Simulation summary

| formula | space group | system | functional | remark | result |
|---|---|---|---|---|---|
| gaseous Pd(CO)3 | - | name: tricarbonylpalladium | binary-encounter-Bethe (BEB) theory on G0W0 levels//ωB97X-D3(BJ) | not checked against measurements | total EI cross section (10 eV) 0.233 Å²; total EI cross section (12 eV) 1.09 Å²; total EI cross section (15 eV) 2.30 Å²; total EI cross section (20 eV) 4.96 Å²; total EI cross section (30 eV) 9.53 Å²; total EI cross section (50 eV) 13.7 Å² |
| C6H8 (1,3-cyclohexadiene) adsorbed on Mo(110) precovered by 1.8 CH2CHCHCH2 per nm² | - | 1.12 nm² cell, chd: 1,3-cyclohexadiene | r²SCAN+rVV10//rev-vdW-DF2 | the same calculation in rev-vdW-DF2 missed its lab check on clean surfaces; the layer has a lower arrangement that the search missed | Ead (negative = bound) -2.70 eV; change in E_ads with respect to the pristine surface (positive = less strongly bound) 0.34 eV |
| 4H polytype of SiC (P6₃mc) with cadmium substituted for 6.25% of its carbon atoms (3.0×10²¹ dopants per cm³) | - | periodic neutral impurity centers of 3m symmetry, hexagonal site with a first shell of 4 Si, pristine r2SCAN lattice vectors, non-SOC calculation | TASK on r²SCAN geometries | not checked against measurements; the structure may be peculiar to so small a cell; another form is close in energy, and other methods may prefer it | dopant-induced VB edge shift (host-core reference) -0.266 eV; spectral weight retained by the valence band edge 71 %; Cd contribution to the valence band maximum 0.3 % |
| amorphous 1:3:6 indium-gallium-zinc oxide | - | Zn atom (bonded to 4 O; 3.39 Å from the defect) (the lower in coupling of 2 such) at an O vacancy holding one H (charge -1; as H on metal; the missing O was bonded to 1 Ga and 2 Zn; nearest metals Ga at 1.8 Å, Zn at 1.9 Å, Zn at 2.5 Å, Ga at 2.9 Å and Zn at 3.4 Å) | r²SCAN | such values missed their lab check; a learned potential made the glass; it may ionize in a larger cell; metals trap two of the electrons, and in HSE06 such forms are almost never as stable as charge +1 | C_Q(⁶⁷Zn) 13.3 MHz; EFG asymmetry parameter η 0.37 |
| TiSi | Pnma, no. 62 | vacancy-mediated nickel diffusion, on the Si site, paired with a V_Si, axes b < c < a, rich limits from the pure elements or spontaneous vacancy formation, competing phases ignored | PBEsol on r²SCAN geometries | the same calculation in r2SCAN missed its lab check; an upper bound; diffusion in real samples may be far faster | diffusion activation energy at the equilibrium vacancy concentration under Ti-rich conditions 3.97 eV; diffusion activation energy at the equilibrium vacancy concentration under Si-rich conditions 5.68 eV |
| amorphous Ga-Zn oxide (Ga:Zn = 5:1) | - | O atom (neighbours Ga at 1.89 Å (which has 3 O), Ga at 1.98 Å (5 O), Ga at 2.06 Å (5 O); 3.02 Å from the defect) at an O vacancy (charge 0; the missing O was bonded to 3 Ga and 1 Zn; nearest metals Ga at 1.4 Å, Ga at 1.8 Å, Zn at 2.6 Å, Ga at 2.8 Å and Ga at 3.5 Å) | r²SCAN with half a core hole | such values missed their lab check; a learned potential made the glass; includes a lasting rearrangement of the glass | defect-induced shift of the same atom's O K-edge onset -0.71 eV; O K-edge XAS centroid shift vs. the same atom in the defect-free structure -0.24 eV |
| amorphous 1:1:2 indium-gallium-zinc oxide | - | O atom (bonded to 4 In; 3.96 Å from the defect) at an O vacancy (charge +2; the missing O was bonded to 2 In and 2 Zn; nearest metals Zn at 1.8 Å, In at 2.3 Å, In at 2.3 Å, Zn at 2.8 Å and Ga at 3.3 Å) | r²SCAN | such values missed their lab check; a learned potential made the glass | ¹⁷O NMR quadrupolar coupling parameter C_Q 1.03 MHz; EFG asymmetry parameter η 0.31 |
| oxygen interstitial (O_i) in amorphous In-Ga oxide with In:Ga = 1:2 | - | averaged over sites | r²SCAN | a learned potential made the glass; not checked against measurements; it may sooner change its charge at some sites; a lower hop is often missed | lowest single-hop barrier (charge -2, the spare oxide ion moves on) 1.03 eV |
| Ba/W-codoped HfO2 in the antipolar Pbca phase, 3.12 cation% Ba and 3.12 cation% W | - | unstressed, disorder represented by a single Hf30BaWO64 quasirandom cell | HSE06 on r²SCAN+rVV10 geometries | not checked against measurements | calculated VBM–CBM gap (counting any defect levels) 3.43 eV |
| m-HfO2 | - | complex of a barium substitutional on hafnium and a tin substitutional on hafnium, charge -1, spin 1/2, about C1 symmetry, nucleus: Hf with 8 O at 2.05 to 2.85 Å, 2.14 Å from the atom with the most spin | DD-PBE0 on HSE06 geometries | - | N↑ − N↓ in the atom's Voronoi cell -0.007 electrons |
| zircon-type HfSiO4 | - | manganese substitutional on hafnium, charge -2, spin 5/2, about D2d symmetry, nucleus: O with 1 Si at 1.60 Å, 1 Hf at 2.15 Å and 1 Mn at 2.17 Å, 2.17 Å from the atom with the most spin, mean of 4 alike | HSE06 | - | p-projected spin magnetization within the atom's PAW sphere 0.013 electrons |
| CoCp2 adsorbed on bare W(110) | - | undissociated, 0.88 molecules/nm² | r²SCAN+rVV10 | partly dissociated, with a bond stretched by over 18% | Bader charge on the adsorbate (net, positive for electron loss) -2.31 e; adsorbate spin magnetic moment from Hirshfeld partitioning (absolute value) 1.07 Bohr magnetons |
| additional tungsten atom in the amorphous LaAlO3 matrix | - | charge state 0, averaged over cells | PBEsol on r²SCAN geometries | not checked against measurements; a learned potential made the glass | Em (10 Å, from lowest-energy site) 2.61 eV |
| the first intermediate in the aqueous oxidation of the Si-B bond of SiH2(OH)-BH3⁻ (a cluster model of boron-doped silicon) by H2SO5 | - | 3 further explicit waters, etchant at 1 mol/L, its parts already together, multistep oxidation; at this point: with the bond whole | ωB97M-V/SMD//B3LYP-D4 | - | Si-B Wiberg bond order (bond to the leaving group) 0.37; IAO charge on the central Si atom 1.24 e; IAO charge q(B) of the leaving atom -0.36 e |
| α-cristobalite SiO2(101) with 4.9 single silanols per nm² | - | band of the antisymmetric deformation of CH3 bonded to Si (6 modes per cell) at the reacting site after the step O-H* + SiMe3(NMe2) → O-SiMe3* + HNMe2, 1.6 nm² cell | HSE06-D3(BJ) | not checked against measurements; the product may have lower forms | out-of-plane IR intensity per cell 8.0 km/mol |
| C | Fd-3m | S on C's site next to a vacancy of C, net spin 1 μB at charge -1 and 0 μB at charge -2 | HSE06 | such energies were too low in their lab check | Eem for electron capture at q = -1 (vertical, if radiative) 0.51 eV; vertical optical transition energy for electron ionization at q = -2 0.87 eV; vertical transition energy for radiative hole capture, initial charge state -2 4.42 eV; vertical photoionization energy for hole emission from charge state -1 4.79 eV |
| SiO2/Si(001) (model 2) | - | Si dangling bond (backed by three Si, a model of the Pb1 centre) near the interface, 1.1 Å into the Si from interface 2, total charge 0, reaction: Si• + HF → Si-F + H | r²SCAN | one path at one site in one model; an end point may not be fully relaxed; not checked against measurements | E(separated products) − E(separated reactants) 0.44 eV |
| the reaction Ti(N(CH3)2)2Cl2* → Ti(N(CH3)2)Cl2* + N(CH3)2* on Si-terminated C54-TiSi2(111) precovered with 7.3 CH3 per nm² | - | 1.36 nm² cell | RPBE//rev-vdW-DF2 | the surface itself rearranges; the layer rearranges into a lower form than its reference; an adsorbed state may be short-lived; the layer has a lower arrangement that the search missed; counts from the reactant's rearranged layer; the top may be too high, as its layer is in a higher form than the reactant's; may include a further rebuilding of the surface; a lower path, on which other bonds change too, may exist; the reactant is unbound in this method, so this means little | Ea from the adsorbed reactant 5.80 eV |
| reaction Ru(cymene)(chd)* → Ru(cyclo[C(CH(CH3)2)CHCHC(CH2)CHCH])(chd)* + H* on Ru(0001) precovered with 7.5 O per nm² | - | 1.59 nm² cell, chd: 1,3-cyclohexadiene, cymene: p-cymene | r²SCAN+rVV10//rev-vdW-DF2 | the same calculation in rev-vdW-DF2 missed its lab check on clean surfaces' barriers; includes a transfer of charge that depends on the cell, and is probably overstated | Ea from the adsorbed reactant 0.57 eV |
| third transition state in the aqueous cleavage of the W-O bond of WO2(OH)-OWO2OH (a cluster model of WO3) by HF2⁻ with NH4⁺ | - | 3 further explicit waters, etchant at 1 mol/L, its parts already together, a path on which the metal first binds the new group; at this point: W-O breaks | ωB97M-V/SMD//B3LYP-D4 | the vibrations don't confirm a saddle | IAO charge q(O) of the leaving atom -0.72 e |
| short-circuited RhAl(110)/HfO2(001)/RhAl(110) capacitor with a ferroelectric Pca2_1 film | - | film: 8 cation layers, single domain, electrodes: CsCl-type RhAl strained to film, interfaces: abrupt, polarization reference: cubic fluorite | PBEsol with a finer k-mesh on r²SCAN+rVV10 geometries | the same calculation in r2SCAN+rVV10 missed its lab check; includes any change in the interface's bonding | n-type Schottky barrier for P away from the electrode relative to P toward it -0.56 eV |
| clean (110) surface of InP | - | surface In atom (bonded to 3 P, and to O of the adsorbate; 0.5 Å below the adsorbate-free surface's top heavy atom) beside intact adsorbed RuO4, adsorbed at a surface density of 0.68 × 10¹⁴ per cm² | r²SCAN on r²SCAN+rVV10 geometries | partly dissociated, with a bond stretched by over 18%; at best metastable, as a reacted form is lower | Q_Bader of In (ground state) 1.03 e; final-state Bader charge of In, including the core-hole charge 1.17 e |
| m-ZrO2 | - | selenium substitutional on oxygen, O site with 4 Zr ligands, mean bond length 2.21 Å, net spin moment 0 μB when the charge is +4 and 1 μB when it is +3, metastable geometry at charge +3 | HSE06 + one-dimensional multiphonon theory | it has rearranged away from the named sites; one charge is never the lowest (negative U); the carrier changes its orbital on the way; the host also self-traps holes; the repulsion is overstated; depends on where the coupling is taken; such values missed their lab check badly, and real capture can be far faster | σp(T = 300 K) for direct multiphonon capture of a hole at a defect of charge +3 8.1e-24 cm²; σp(T = 450 K) for direct multiphonon capture of a hole at a defect of charge +3 1.2e-22 cm²; hole trapping coefficient at 300 K via direct multiphonon emission, trap charge state +3 prior to capture 5.2e-17 cm³/s; activation energy of the hole capture cross section near 300 K for charge state +3 0.18 eV |
| wurtzite GaN | P6_3mc, no. 186 | rhodium substitutional on gallium, charge -1, spin 3/2, about C3v symmetry, nucleus: Ga with 4 N at 1.90 to 1.97 Å, 3.19 Å from the atom with the most spin, mean of 3 alike | r²SCAN on HSE06 geometries | - | ⁶⁹Ga quadrupole coupling constant -13.1 MHz; N↑ − N↓ in the atom's Voronoi cell 0.006 electrons |
| the reaction Si2H6* → 2 SiH3* on Si-terminated Mo3Si(110) precovered with 7.4 Br per nm² | - | 1.35 nm² cell | harmonic transition-state theory on rev-vdW-DF2 | this method missed its lab check on clean surfaces' barriers; the layer rearranges into a higher form than its reference, and a lower one may exist; an adsorbed state may be short-lived; the saddle has no imaginary mode on a rigid slab; the saddle is mainly another motion than the bond's breaking | lg(k_rev/s⁻¹) at 300 °C, site-normalised, unit coverages -8.4 |
| zinc blende GaP | - | phosphorus interstitial, M_tot = 0 μ_B at q = +1, M_tot = 1 μ_B at q = 0, metastable state at q = +1 | HISS | such barriers missed their lab check, and real ones can be far lower | classical barrier to hole trapping by the defect in charge state 0, from configuration-coordinate curves 0.11 eV; activation barrier for capture of a hole at charge 0, Marcus model 0.05 eV |
| initially bare cubic TaN(100), after replacing 2.6 N per nm² by 3 F each | - | removal of one surface atom as TaF(g), 0.77 nm² cell | r²SCAN+rVV10 | not checked against measurements; an upper bound; its electronic state is in doubt; r2SCAN+rVV10's magnetism here may be an artefact; the starting surface has a lower form | removal energy of the most easily removed site found, with surface species providing any ligands 8.53 eV |
| amorphous Si3N4 with areal densities of 4.3 × 10¹⁴ NH2/cm² and 4.3 × 10¹⁴ NH/cm² | - | O atom (in a molecule with no bond to the surface; bonded to H and C; accepting an H bond from N, donating an H bond to N) of intact adsorbed MeOH, adsorbed at a surface density of 0.86 × 10¹⁴ per cm² | HSE06 ΔSCF on r²SCAN+rVV10 geometries | not checked against measurements; one small patch, and a learned potential made the glass; the surface is metastable, as it has a lower form | O 1s core-electron binding energy shift (ΔCEBE) relative to O bonded to H and C in an isolated methanol molecule -2.61 eV |
| gas-phase dissociative electron attachment e⁻ + MoCp(OMe) → MoCp⁻ + OCH3 | - | - | CCSD(T)//ωB97X-D3(BJ) | not checked against measurements | thermochemical threshold at 0 K 3.97 eV |
| the reaction [CH3][N]1[SiH]2[N]([CH3])[C]12[CH3]* → cyclo[C(CH3)(NCH3)N(CH3)SiH]* on Co(0001) | - | - | harmonic transition-state theory on r²SCAN+rVV10//rev-vdW-DF2 | the same calculation in rev-vdW-DF2 missed its lab check on barriers; the path may rise further; it probably has a faster way to split; only an estimate, as no saddle converged; further bonds break past the saddle | log10(kf/s⁻¹) at 200 °C -4.1; log10(kf/s⁻¹) at 300 °C -1.8; log10(kf/s⁻¹) at 400 °C -0.2; log10 kb(300 °C) in s⁻¹, backward reaction 9.7; log10 of the reactive sticking coefficient at 300 °C 0.0 |
| beta-SiC | - | lead substitutional on carbon, net charge: +3, number of unpaired electrons: 3 | PBEsol (partly with r²SCAN force constants) + T-matrix | not checked against measurements; the defect's scattering is probably a little low; a charged defect's resonance can depend on the cell's size; leaves out scattering by the defect's spin or reorientation; from a small supercell, whose images affect the defect strongly | frequency of the lowest phonon-scattering resonance, sharp or broad, determined from scattering phase shifts 2.3 THz |
| HF2⁻-mediated Si–O bond scission in the SiO2 model cluster SiF3-OSiH3 in water | - | 4 additional explicit water molecules, 1 M etchant, associative mechanism, second alternative to the lowest pathway found | ωB97M-V/C-PCM//B3LYP-D4 | this method missed its lab check; rough, as a constrained structure stands in for a saddle | maximum Gibbs energy rise from the reactants or any minimum to a later transition state at 25 °C 32.2 kJ mol⁻¹ |